* Ta₅MoN₆ [P6̄]: HSE average DOS within approximately ±0.4 eV of the Fermi level 0.217 states/eV per atom
* Hf₅Si₃ [P6₃/mcm], tungsten substituting for silicon (WSi), substituted fraction x = 1/12: GGA-PBEsol average DOS within approximately ±0.4 eV of the Fermi level 0.574 states/eV per atom
* CaPS₃, neutral sulfur-on-phosphorus antisite (SP) in a sheet, 40-atom supercell: DFT-LDA (remark: doubtful) electron affinity (EA) 5.22 eV
* Bi₂SbTe [R3̄m], (112̄0) surface, 13.8-Å-thick slab: GGA-PBEsol avg. NN distance rNN 3.005 Å, height difference between the highest and lowest nuclei in the film 11.70 Å, shortest interatomic distance d_min 2.925 Å
* Nb5Mo4 [I4/mmm], (110) surface, 6.8 Å film: r²SCAN avg. NN distance rNN 2.729 Å, height difference between the highest and lowest nuclei in the film 4.448 Å, shortest interatomic distance d_min 2.712 Å
* CrPt₃ [P6₃/mmc], (0001) surface, 6.7-Å-thick slab: PBEsol+DMFT maximum PM-phase persistent d-shell moment 4.228 μ_B, max. instantaneous d moment 4.332 μ_B
* hP16-WB3 [P63/mmc], neutral N interstitial, 48-atom cell: HSE average DOS within approximately ±0.4 eV of the Fermi level 0.124 states/eV per atom
* TaCo₅ [Cmmm], (100) surface, 5.3-Å-thick slab: r²SCAN E_vac − EF 4.45 eV
* Sc5SiS4 [I4/m], Al substituting for Si, 1 in 4: r²SCAN a 8.351 Å, c lattice constant 5.270 Å, average distance from the dopant site to its 6 nearest neighbors 2.673 Å, ΔV/V (per-atom volumes) 0.450 %
* Sr₃ScIn₁₂ [P4/mmm], neutral interstitial strontium (Srᵢ), 32-atom supercell: r²SCAN average DOS within approximately ±0.4 eV of the Fermi level 0.480 states/eV per atom
* D024 ZrPt3 [P63/mmc], Y substituting for Zr (site 2 of 2), 1 in 8: r2SCAN+D3(BJ)-ATM average DOS within approximately ±0.4 eV of the Fermi level 0.317 states/eV per atom
* Na₂AcYS₄ [P2/m], arsenic substituting for sulfur (AsS) (next to 2 Ac, 3 Na and 1 Y), substituted fraction x = 1/16: DD-r2SCANH calculated electronic gap between occupied and empty levels 1.559 eV, total spin moment ms of the cell 1 μ_B
* Sr₂PtNiO₆ [R3̄], sodium substituting for strontium (NaSr), substituted fraction x = 1/6: GGA-PBEsol average DOS within approximately ±0.4 eV of the Fermi level 0.704 states/eV per atom
* In₄AsP₃S₄ [Cm]: HSE (remark: doubtful: it includes the strain energy of another functional's geometry) mixing energy relative to InAsS and InPS in the P21/m structure -3.074 meV/atom
* K₂Ag₂GeSe₄ [Fddd], (010) surface, 6.8-Å-thick slab: GGA-PBEsol γ_surf 0.24 J/m2
* ScAl₂ [P6₃/mmc]: GGA-PBEsol V/N 17.8 Å3/atom